* In3 Rh2 [P-3m1, No. 164]: r²SCAN unscreened plasma energy of the conduction electrons 5.60 eV, smallest eigenvalue of the unscreened plasma frequency tensor 5.13 eV, first (lowest) plasmon energy 12.25 eV, plasmonic quality factor −ε1/ε2 at 633 nm 0.47, αs (opaque sample) 41 %, fraction of daylight transmitted by a 10-nm-thick film 41 %